Formula  Case  Functional  Remark  Result
Si vacancy with added 4 H near the interface of nitrided SiO2 on 4H-SiC(11-20)  2.2 Å into the 4H-SiC from interface 1  hybrid DFT (HSE06)  one site in one model  total spin moment in charge state +1 1 μB; Hirshfeld spin moment of the C atom carrying the most spin, charge state +1 0.56 μB
perovskite BaTiO3 with 1 Ca for Ba in 8 formula units  stress-free, space group R3m  r2SCAN+rVV10  not checked against measurements; functionals give different space groups  O contribution to the valence band maximum 0.99; normalised weight w_Ti at the conduction band edge 0.89; normalised weight w_O at the conduction band edge 0.09
gas-phase reaction VBr3 → VBr2 + Br  -  PBE0-D3(BJ)  -  V-Br internuclear distance to the outgoing ligand in the undissociated reactant 2.301 Å; sum of Wiberg-Mayer bond orders to the leaving ligand 0.97; compliance-based force constant of the bond that breaks 204 N/m; atoms-in-molecules (AIM) charge on the leaving ligand in the reactant -0.52 e; ΔE<sub>elec</sub> for dissociation into unrelaxed fragments 313 kJ mol⁻¹
C2* → 2 C* on the Al/Sc-terminated Al<sub>3</sub>Sc(111) surface  -  RPBE//rev-vdW-DF2  the surface itself rearranges  reaction barrier measured from the adsorbed reactant 1.43 eV
amorphous SiO<sub>2</sub> with 4.1 OH per 100 Å² of surface  reaction O-[C6H15Si]* + MoO2Cl2 → O-MoOCl2(O[C6H15Si])* at a full inhibitor layer of butyl(dimethylamino)dimethylsilane (bound by SiMe2(nBu)(NMe2) + H* → SiC6H15* + C2H7N; 2.1 per nm²), 1.45 nm² cell, gas at 10 Pa  transition-state theory on rev-vdW-DF2//r2SCAN+rVV10  not checked against measurements; one patch of a glass that a learned potential made; the slab has a lower form; with estimated vibrations  decadic logarithm of the rate coefficient in s⁻¹ for reaction out of the adsorbed state at 400 °C -1.8
electron-impact cracking of InHI<sub>2</sub> gas to InI<sub>2</sub>⁺ + H + 2e⁻  -  PBE0-D3(BJ)//ωB97X-D3(BJ)  not checked against measurements  minimum energy thermochemically required for the reaction at 0 K 9.95 eV
gas-phase protolysis Ru(C2H5)Cp(CO)2 + CH3CH(CH3)OH → Ru(CH3CH(CH3)O)Cp(CO)2 + C2H6  -  PBE0-D3(BJ)//ωB97X-D3(BJ)  the same calculation in ωB97M-V missed its lab check on transition metals' reaction enthalpies  Δ<sub>r</sub>H(298 K) 16.7 kJ mol⁻¹
W(110) clean surface  reaction GeH4 → GeH3* + H* (dissociative adsorption), 1.13 nm² cell  r2SCAN+rVV10  other bonds change too  zero-point vibrational contribution to the energy of reaction, with the separated reactants as the zero of energy and the product as the final state -0.04 eV